According to PBEsol, AgCd2AlO4 in I-42m has an average volume per atom of 14.2 Å³/atom. At the PBEsol level, BaIr2Ru in R3m (with the lattice vectors of BaIr2Ni) shows a density of states N(E) averaged over approximately EF ± 0.2 eV of 1.203 states/eV per atom and a mean carrier speed at the Fermi energy of 2.559 10⁵ m/s. At the r2SCAN level, Zn2SiO4-III in Pnma (+0.5% biaxial strain in the (010) plane) shows a computed E_gap of 3.37 eV. Measurements on unstrained Zn2SiO4 (willemite, R-3) find a band gap of 5.4 eV. According to r2SCAN, Al4P3Bi in R3m (remark: metallic, and in good metals electrons carry most of the heat; the lattice part leaves out scattering by electrons, so may be too high) has a lowest ω_opt(Γ) (< 0 if imaginary) of 46.28 cm^-1, a κl,avg (300 K) of 21.70 W/m·K, an in-plane (⊥ c) lattice thermal conductivity at 300 K of 29.70 W/m·K and a Tr(κL)/3 at 300 K with zero isotopic mass variance of 21.70 W/m·K. At the LDA level, TaAu in Pmmn shows a density of states N(E) averaged over approximately EF ± 0.2 eV of 0.478 states/eV per atom, a mean carrier speed at the Fermi energy of 4.222 10⁵ m/s, a shear modulus (VRH average) of 79.79 GPa, a Young's modulus E in the Hill approximation of 214.6 GPa, a polycrystalline Poisson's ratio ν (Hill average) of 0.345 and a speed of sound (longitudinal, polycrystalline) of 4.263 km s⁻¹. According to HISS, Ti6InSn in P-6m2 (with the lattice vectors of Ti6InGe) has a computed E_gap of 0.00 eV. According to PBEsol+D3, GaAl3P2Bi2 in R3m has a computed E_gap of 0.00 eV. According to PBEsol, Nb2Cr3Mo in R-3m (under biaxial strain of +0.5% in the (0001) plane) has an average volume per atom of 14.4 Å³/atom. According to r2SCAN, GaAlN2 in C2/m has an average volume per atom of 10.4 Å³/atom. At the PET-OMAD-S (machine-learned potential) level, GaScIn2N4 in Cm shows a ΔEf of -0.43 eV/atom. At the PET-OMat-S (machine-learned potential) level, CsCoS2 in Immm (remark: doubtful: it relaxed to a cell whose proportions differ from the given one's by over 8%) shows a ΔEf of -0.72 eV/atom. At the PBEsol+DMFT level, LuNi2Si2 in I4/mmm (-2% uniaxial strain along [100]) shows a largest paramagnetic-state d-shell local moment at long times of 0.075 Bohr magnetons, a highest instantaneous on-site magnetic moment of the d electrons of 0.982 Bohr magnetons and a quasiparticle mass enhancement of 1.164.